## bare Pt(111) slab, reaction HfCl4 → HfCl3* + Cl* at a full inhibitor layer of aniline (bound by aniline → aniline*; 1.8 per nm²), 1.67 nm² cell
r2SCAN+rVV10 results
reacting Hf-Cl distance at the transition state: 3.14 Å
reacting Hf-Pt distance at the transition state: 2.77 Å
reacting Cl-Pt distance at the transition state: 3.68 Å

## amorphous phase of In-Ga-Zn-O with 1:1:4 cation stoichiometry, Zn atom (bonded to 4 O; 3.23 Å from the defect) at interstitial H (charge +1; as a hydroxyl; nearest metals Ga at 2.5 Å, Zn at 2.5 Å, Zn at 2.6 Å, Zn at 2.7 Å and In at 2.8 Å)
DFT-r2SCAN results
remark: not checked against measurements; a learned potential made the glass; without the cell's charged background, about 0.2 eV higher per unit of positive charge; with the core hole its sign may differ
initial-state Zn 1s binding-energy shift (relative to its element's mean in the defect-free film): -0.35 eV
initial-state Zn 1s binding-energy shift (relative to the same atom without the defect): 0.01 eV

## C out-diffusion at the Mo(110) surface, 1.8 C atoms/nm², from its most stable site up to 2.15 Å deep to that on the surface
r2SCAN+rVV10 on rescaled rev-vdW-DF2 geometries results
overall barrier (without zero-point energy): 1.09 eV

## cleavage of chlorine from surface-bound SiCl4, with SiCl3 and Cl both staying adsorbed, on NiSi2(111) terminated by silicon
RPBE//rev-vdW-DF2 results
energy of the transition state relative to the gas-phase reactant: 1.28 eV

## a 5-layer stack of WS2 in AbA BcB CbC BcB CbC stacking, sites lettered from the bottom, anions in capitals
r2SCAN+rVV10 results
spacing between the facing atomic planes of layers 1 and 2 (from the bottom): 3.126 Å
spacing between the facing atomic planes of layers 2 and 3 (from the bottom): 3.124 Å
spacing between the facing atomic planes of layers 3 and 4 (from the bottom): 3.125 Å
spacing between the facing atomic planes of layers 4 and 5 (from the bottom): 3.133 Å

## gas-phase electron–AlCl(OH)2 collision process yielding the Al(OH)2⁺ fragment ion, a neutral Cl atom and 2 free electrons
ωB97M-V//ωB97X-D3(BJ) results
remark: not checked against measurements; a structure keeps a stray imaginary mode
thermochemical threshold energy at 0 K: 12.32 eV

## gaseous Rh(hfac)(cod)⁺, doublet, cation of: (1,5-cyclooctadiene)(hexafluoroacetylacetonato)rhodium
ωB97X-D3(BJ) results
Rh-O distance (center to ligand): 2.007 Å
shortest Rh-C distance (center to ligand): 2.197 Å
longest Rh-C distance (center to ligand): 2.213 Å
O-Rh-O angle: 91 degrees
O-Rh-cod angle: 134 degrees

## Si, complex formed by Sb on a lattice site and a C interstitial defect, charge +2, spin 1/2, about Cs symmetry, nucleus: Si with 1 C at 1.77 Å and 2 Si at 2.29 Å, 1.77 Å from the atom with the most spin
DD-PBE0 on HSE06 geometries results
remark: the isotropic part lacks core polarization
isotropic ²⁹Si hyperfine coupling a: 22.9 MHz
axial ²⁹Si hyperfine coupling b (A∥ = a + 2b): 0.16 MHz

## gaseous RuCl(OH)⁺, quartet, cation of: chloro(hydroxo)ruthenium
PBE0-D3(BJ)//ωB97X-D3(BJ) results
electronic energy of the sextet relative to the quartet: 0.26 eV

## ZnInGaO4 [No. 160], Ti substitutional on In, ordered model, charge +1, no free-carrier scattering, 1e20 defects/cm³, averaged over directions
HSE06 (partly with r2SCAN force constants) + T-matrix and Boltzmann transport results
remark: the same calculation in r2SCAN missed its lab check on dopants that give free carriers; the change in the bonds probably reaches beyond the atoms calculated; the real, disordered material conducts heat much less well
lattice thermal conductivity at 300 K (with only the defect's mass change): 24.1 W/(m K)

## hydroxylated α-Al2O3(0001) (15.3 bridging OH/nm²), Cl atom (bonded to Mo; accepting an H bond from O) of intact adsorbed MoOCl4, coverage 0.73 per nm²
PBEsol ΔSCF on r2SCAN+rVV10 geometries results
remark: not checked against measurements; a bond of the surface opens; less sure, as electrons probably drifted into a level that the hole pulls down
core-level Cl 2p3/2 binding-energy shift (relative to Cl bonded to Mo in gaseous MoOCl4): -3.50 eV

## brookite TiO2(100) (Pbca, free-standing slab, 6 cation layers), indexed on a 9.2 × 5.4 × 5.1 Å cell, bare
r2SCAN+rVV10 results
remark: not checked against measurements; the k-mesh can miss a band edge
ionisation energy (mean of both faces): 8.10 eV
electron affinity (mean of both faces): 5.38 eV
calculated band gap (counting any surface states): 2.72 eV

## gas-phase reaction GaMe2(OMe) → GaMe2 + OMe
ωB97M-V//PBE0-D3(BJ) results
remark: not checked against measurements
bond dissociation enthalpy at 298 K: 391.4 kJ/mol
Gibbs energy of reaction at 298 K and 1 bar: 342 kJ/mol
Gibbs energy of reaction at 500 K and 1 bar: 308 kJ/mol
Gibbs energy of reaction at 700 K and 1 bar: 274 kJ/mol

## the gas-phase dissociative electron attachment e⁻ + WHCl3 → WHCl2⁻ + Cl
CCSD(T)//ωB97X-D3(BJ) results
remark: not checked against measurements
thermochemical threshold energy at 0 K: 2.41 eV

## surface reaction Ta(CH3)3Cl2* + H* → Ta(CH3)2Cl2* + CH4* on the Si-terminated TaSi2(10-12) surface
harmonic transition-state theory on optB88-vdW//rev-vdW-DF2 results
remark: the same calculation in rev-vdW-DF2 missed its lab check on barriers; the surface itself rearranges
log10 of the backward rate constant in s⁻¹ (300 °C, per site at unit coverages): -3.5

## orthorhombic Ta3N5, C interstitial defect
r2SCAN with HSE06 band edges results
remark: a lower state may be missing; a further charge may be stable
highest stable charge: 4 e
lowest stable charge: -2 e

## SiClCH3 adsorbed on the Si-terminated (10-11) surface of hexagonal MoSi2
rev-vdW-DF2 results
remark: this method missed its lab check
formation energy (against CH4(g), SiH4(g), HCl(g) and H2(g)): -1.60 eV

## amorphous phase of In-Ga-Zn-O with 2:1:1 cation stoichiometry, O atom (bonded to 3 In; 3.49 Å from the defect) at an O vacancy (charge 0; the missing O was bonded to 2 In and 1 Ga; nearest metals In at 1.6 Å, In at 1.8 Å, In at 2.7 Å, Ga at 2.8 Å and Ga at 3.4 Å)
DFT-r2SCAN results
remark: not checked against measurements; a learned potential made the glass; with the core hole its sign may differ
initial-state O 1s binding-energy shift (relative to its element's mean in the defect-free film): -0.38 eV
initial-state O 1s binding-energy shift (relative to the same atom without the defect): -0.28 eV

## W(110) (clean surface), C atom (bonded to H and 2 C, and to 2 W of the surface) of intact adsorbed Ru(EtCp)2, coverage 0.88 per nm²
r2SCAN on r2SCAN+rVV10 geometries results
remark: partly dissociated, with a bond stretched by over 18%
Bader charge of C (ground state): -0.40 e
Bader charge of C (with the core hole, counting its charge): -1.16 e
adsorbate's gain of Bader electrons with the core hole (which overstates the charge transfer): 0.81

## thermal atomic layer deposition of Rh on Rh(111) using RhH(PF3)4, O2 and NH3, pulsed in that order, doses: 10 Pa for 2 s then 100 Pa for 10 s then 100 Pa for 10 s, with 5 s purges
a mean-field microkinetic model on optB88-vdW//rev-vdW-DF2 (worse than guessing on published processes) results
remark: this model missed its lab check; unlimited, CVD-like growth from an endless supply of gas, with solid Rh2P favoured; the precursor alone deposits more if its residues can form a compound
net Rh growth per cycle (200 °C): 66 atoms/nm²

## NH group replacing one S atom in a suspended 1T-HfS2 monolayer
DFT-HSE06 results
remark: a lower bound, as the guest's own compounds aren't counted; not checked against measurements
formation energy when neutral (Hf-rich, with N from N2 gas and H from H2 gas): -2.47 eV
formation energy when neutral (S-rich, with N from N2 gas and H from H2 gas): 0.19 eV

## one Ru atom adsorbed on two Ni monolayers grown pseudomorphically on Cu(100)
transition-state theory on RPBE with PBEsol's prefactor results
remark: not checked against measurements; the added element's arrangement is assumed; the prefactor is assumed, and may be tenfold off
rate per path of exchange with a surface atom (25 °C): 51 s⁻¹
rate per path of exchange with a surface atom (100 °C): 7400 s⁻¹
rate per path of exchange with a surface atom (250 °C): 2.2e+06 s⁻¹
rate per path of exchange with a surface atom (400 °C): 5.1e+07 s⁻¹

## formation of SiH3SiH2SiH2* and HI* from Si3H8* and I* on the silicon-terminated TiSi(210) surface (indexed with b < c < a)
RPBE//rev-vdW-DF2 results
remark: not checked against measurements; an adsorbate has partly split
reaction energy (each species adsorbed separately): 0.71 eV

## AlH2Cp adsorbed on Al-terminated γ-TiAl(110)
detailed balance with unit sticking on rev-vdW-DF2 results
remark: this method missed its lab check on binding energies; a bond is so stretched that an adsorbate may be little more than its pieces; some starts fell apart, so it may be short-lived
log10 of the desorption rate constant in s⁻¹ (200 °C): -5.5
log10 of the desorption rate constant in s⁻¹ (300 °C): -1.5
log10 of the desorption rate constant in s⁻¹ (400 °C): 1.3